Computed values

Within Boltzmann equation in r²SCAN+rVV10, MgHfSe2 (P63/mmc, #194) (temperature: 300) is found to have a mean phonon thermal conductivity κph at 300 K calculated using r2SCAN with van der Waals corrections of 10.0 W/mK, a minimum principal component of κph(300 K) from the BTE at the r²SCAN level of 9.75 W/mK, an anisotropy factor κ_lat(max)/κ_lat(min) at T = 300 K from the BTE with the r2SCAN meta-GGA of 1.08, a mean phonon Γ/ω at 300 K (r2SCAN BTE) of 0.81 % and a relative coherence contribution to the lattice thermal conductivity at 300 K (BTE, r2SCAN) of 1.69 %. Ca5Y2Te7 (I4/mmm, #139) was studied in r²SCAN+rVV10, where its density ρ equals 4.89 g cm⁻³, its formation energy ΔEcp relative to the most competing phases equals 15 meV per atom, its crystal binding energy relative to isolated atoms equals 4.48 eV/atom and its electronic DOS g(EF) equals 0.20 per eV per atom. Within DFT-PBEsol, Sr2C3 (I-43d) (wavelength: 633, thickness: 10) is found to have a solar absorptance of a flat surface of 60 %, a visible light transmittance of a film 10 nm thick of 93 %, an energy width of the hyperbolic regime of 0.00 eV and a reflectance contrast between polarisations at 633 nm of 0 points. Na4Ba5Pb2Sb4 (P-3m1) was studied in optB86b-vdW, where its average volume per atom equals 34.6 Å3/atom. Within DFT-r2SCAN, a (010)-oriented MnGeO4 surface (Cmmm, #65) is found to have a specific surface energy of 0.99 J m⁻². Within r²SCAN+U, CrVWO6 (P42nm, #102) is found to have an average volume per atom of 10.5 Å3/atom. Within r²SCAN+rVV10, CsAgCuVTe4 (Ama2) is found to have a ΔHf of -0.51 eV/atom. Within HSE06+D3, HfSe3 (P21/m) is found to have a theoretical E_gap of 0.64 eV. Experimentally, HfSe3 (P21/m) has an optical gap of 1.02 eV (ZrSe3 type, diffuse reflectance spectroscopy). AlB2-type MgB2 (P6/mmm) (spin-orbit: if heavy) was studied in anisotropic Eliashberg theory in r²SCAN, where its superconducting transition temperature from anisotropic Eliashberg theory in r2SCAN, including any correction for spin-orbit coupling equals 38.6 K. a (120)-oriented ordered Ge0.25Si0.75C surface (Pmc21, #26) was studied in DFT-r2SCAN, where its specific surface energy equals 2.44 J m⁻². Ti7MnFe16Si8 (Fm-3m, #225) was studied in DFT-r2SCAN, where its maximum local magnetic moment equals 2.89 μB, its spontaneous magnetization equals 0.10 T, its unsigned degree of spin polarisation at EF equals 100 % and its energy change from FM to the most stable non-FM ordering equals 35 meV per magnetic atom. Within DFT-r2SCAN, Mo2GeSiAs2 (Cm, #8) is found to have an average volume per atom of 16.5 Å3/atom. RbPrCdS3 (P63mc) was studied in a fit to the RPA's screening (on r²SCAN's bands), where its screening parameter μ equals 1.20 Å⁻¹. Within r²SCANh, ordered Ge0.75Si0.25 (P-4m2, #115) is found to have an electronic contribution to the dielectric constant of 13.56, a frequency of the lowest-lying optic mode at the zone centre of 99 1/cm and a highest optical phonon frequency for q → 0 including the nonanalytic term of 410 1/cm. Within strained cells' stresses (r²SCAN+rVV10), CuAgAsP3 (P21/c) is found to have an input longitudinal modulus for the AMSET calculation of 139 GPa. Within DFT-r2SCAN, CaPt2Be2 (I4/mmm) is found to have a B0 of 92 GPa.